Compound & Symmetry & Case & Functional & Result \\
\hline
F₅H₂NSc₂ & #5 & - & r²SCAN & net magnetic moment μ 0.00 μB per atom \\
CsGeNaP₄Zn & #82 & - & r2SCAN+rVV10 & ΔH_f -0.37 eV per atom \\
AcSe & #225 & (100)-oriented surface & r2SCAN+rVV10 & E_surf 0.68 J m-2 \\
Sr3SiO5 & P4/ncc & (111) surface & r2SCAN+rVV10 & E_surf 1.29 J m-2 \\
AgK₃Te & #161 & - & r2SCAN+rVV10 & volume 49.0 Å³/atom \\
AlCuSTe & #9 & - & B3LYP & computed smallest direct gap 2.66 eV; computed E_gap with SO coupling 2.60 eV; density ρ 4.36 g/cm3; E_compound − E_competing phases 49 meV per atom \\
BaCaMgO₈Si₂Sr & #156 & (0001)-oriented surface & r²SCAN & E_surf 1.19 J m-2 \\
In₂N₈Zr₇ & #187 & (0001)-oriented surface & r²SCAN & vacuum work function 3.84 eV \\